Computed values

We ran full matrix elements in PBEsol, on HSE06's bands on chalcopyrite MgSnAs2 (I-42d) and found that its electron mobility from full matrix elements is 4000 cm²/(V s).
We ran full matrix elements in PBEsol, on HSE06's bands on tetragonal MgLi2SiTe4 (I-42m) and found that its electron mobility from full matrix elements is 130 cm²/(V s).
When rhombohedral BiLuO3 (R3c) is calculated with full matrix elements in PBEsol, on HSE06's bands (remark: not converged), the electron mobility from full matrix elements is 21 cm²/(V s).
When tetragonal AlZn2CuTe4 (I-42m) is calculated with full matrix elements in PBEsol, on HSE06's bands, the electron mobility from full matrix elements is 1200 cm²/(V s).
When orthorhombic NbTl2RbO4 (Imm2) is calculated with full matrix elements in PBEsol, on HSE06's bands, the electron mobility from full matrix elements is 15 cm²/(V s).
When rhombohedral bismuth scandate (BiScO3) (R3c) is calculated with full matrix elements in PBEsol, on HSE06's bands, the electron mobility from full matrix elements is 27 cm²/(V s).
We ran full matrix elements in PBEsol, on HSE06's bands on monoclinic magnesium tetraphosphide (MgP4) (P2_1/c) and found that its electron mobility from full matrix elements is 130 cm²/(V s) and its hole mobility from full matrix elements is 160 cm²/(V s).
We ran full matrix elements in PBEsol, on HSE06's bands on monoclinic ordered Sc0.25Al0.75N (Cm) and found that its electron mobility from full matrix elements is 600 cm²/(V s).
When tetragonal Al3AgAs2Se2 (P-4m2) is calculated with full matrix elements in PBEsol, on HSE06's bands, the electron mobility from full matrix elements is 900 cm²/(V s) and the hole mobility from full matrix elements is 54 cm²/(V s).
We ran full matrix elements in PBEsol, on HSE06's bands on orthorhombic Ag2S3 (Fdd2) and found that its electron mobility from full matrix elements is 24 cm²/(V s).
When tetragonal AlMg2CuSe4 (I-42m) is calculated with full matrix elements in PBEsol, on HSE06's bands, the electron mobility from full matrix elements is 540 cm²/(V s).
We ran full matrix elements in PBEsol, on HSE06's bands on tetragonal SnCdRb2Te4 (I-42m) and found that its electron mobility from full matrix elements is 81 cm²/(V s).
When Cd4TeSe3 (Pmm2) is calculated with full matrix elements in PBEsol, on HSE06's bands, the electron mobility from full matrix elements is 1100 cm²/(V s).
We ran full matrix elements in PBEsol, on HSE06's bands on Sr3CaO4 (Cmmm) (carriers: electrons) and found that its electron mobility from full matrix elements is 46 cm²/(V s).
We ran full matrix elements in PBEsol, on HSE06's bands on orthorhombic AlBa3As3 (Cmce) and found that its electron mobility from full matrix elements is 39 cm²/(V s).
We ran full matrix elements in PBEsol, on HSE06's bands on tetragonal Be2GeSiP4 (I-4) and found that its electron mobility from full matrix elements is 860 cm²/(V s).